Within harmonic transition-state theory on optB88-vdW//rev-vdW-DF2, the reaction MoO2Cl2* → MoOCl2* + O* on Mo(321) precovered with 12.6 NH per nm² (1.11 nm² cell) (remark: the same calculation in rev-vdW-DF2 missed its lab check on clean surfaces' barriers; a bond is so stretched that an adsorbate may be little more than its pieces; it may split as it lands; the barrier may be far too high, as the path may not begin at the reactant's lowest pose; the layer rearranges into a higher form than its reference, and a lower one may exist; the barrier may be far too high, as the top wasn't joined to the reactant; no saddle, as the path falls straight to the products; may be too fast, as any rise to the separated fragments isn't counted) is found to have a 200 °C forward rate constant, log10(k/s⁻¹) of 5.8, a 300 °C forward rate constant, log10(k/s⁻¹) of 7.0 and a 400 °C forward rate constant, log10(k/s⁻¹) of 7.8.

Rh(CH₂CHCH₂)₃* → Rh(CH₂CHCH₂)₂* + CH₂CHCH₂* on Rh(211) precovered with 7.9 O atoms/nm² (1.78 nm² cell) was studied in harmonic transition-state theory on r2SCAN+rVV10//rev-vdW-DF2 (remark: the same calculation in rev-vdW-DF2 missed its lab check on clean surfaces' barriers; the slab's lower magnetic state isn't used; may be too fast, as any rise to the separated fragments isn't counted), where its 200 °C forward rate constant, log10(k/s⁻¹) equals 10.5, its 300 °C forward rate constant, log10(k/s⁻¹) equals 11.1, its 400 °C forward rate constant, log10(k/s⁻¹) equals 11.5 and its log10 γ (reaction probability per gas-phase collision with the surface, no blocking by the layer, 300 °C) equals 0.0.

the reaction Ir(CH2CHCHCH)(Cp)* → Ir(Cp)* + CH2CHCHCH* on Ir(100) was studied in harmonic transition-state theory on RPBE//rev-vdW-DF2, where its 200 °C forward rate constant, log10(k/s⁻¹) equals 9.5, its 300 °C forward rate constant, log10(k/s⁻¹) equals 10.1, its 400 °C forward rate constant, log10(k/s⁻¹) equals 10.5 and its log10 of the reverse rate constant in s⁻¹ at 300 °C, per site at unit coverages equals 1.2.

Within harmonic transition-state theory on RPBE//rev-vdW-DF2, the reaction Ru(dmpd)2* + O* → Ru(dmpd)* + CH3C(CH2)CHC(CH3)CH2O* on Ru(0001) precovered with 5.0 O per nm² (1.59 nm² cell, dmpd: 2,4-dimethylpentadienyl) (remark: the barrier may be far too high, as the path may not begin at the reactant's lowest pose; the path may rise further; only an estimate, as no saddle converged; may be too fast, as any rise to the separated fragments isn't counted) is found to have a log10 of the forward rate coefficient in s⁻¹ per surface site at 200 °C, for unit coverages of the reactants of 5.9, a log10 of the forward rate coefficient in s⁻¹ per surface site at 300 °C, for unit coverages of the reactants of 7.4 and a log10 of the forward rate coefficient in s⁻¹ per surface site at 400 °C, for unit coverages of the reactants of 8.5.